When Rb2LiBi in Cmcm is calculated with DFT-HSE06, the formation energy from the elements is -0.48 eV/atom.
We ran mBEEF on BaCdSn in P63/mmc and found that its formation energy from the elements is -0.66 eV/atom.
We ran RPA@r2SCAN on HfIn3N4 in Pm-3m and found that its formation energy from the elements is -0.19 eV/atom.
We ran DFT-r2SCAN on Sn2Si4GeC in Cmm2 and found that its formation energy from the elements is 0.34 eV/atom.
When CsRb2BiF6 in R3 is calculated with DFT (LDA) (remark: doubtful: it includes the strain energy of another functional's geometry), the formation energy from the elements is -2.82 eV/atom.
When Pd5Hf in Cmmm is calculated with DFT (LDA) (remark: doubtful: it includes the strain energy of another functional's geometry), the formation energy from the elements is -0.65 eV/atom.
When Ba2AuO4 in I4/mmm is calculated with WC, the formation energy from the elements is -1.88 eV/atom.
We ran DFT-r2SCAN on ordered MoGe0.5Si1.5 in P4/nmm and found that its formation energy from the elements is -0.36 eV/atom.
We ran DFT-HSE06 on TiMoPtNi in Pmmm and found that its formation energy from the elements is -0.41 eV/atom.
We ran r2SCAN+D3(BJ) on CuIn2SbSe2 in I-4m2 (remark: doubtful: it includes the strain energy of another functional's geometry) and found that its formation energy from the elements is -0.38 eV/atom.
When MoFeCoPb in F-43m is calculated with RPA@PBEsol (remark: doubtful: it includes the strain energy of another functional's geometry), the formation energy from the elements is 0.46 eV/atom.
When Zr2PdZn3In2 in P-4m2 is calculated with DFT (LDA) (remark: doubtful: it includes the strain energy of another functional's geometry), the formation energy from the elements is -0.28 eV/atom.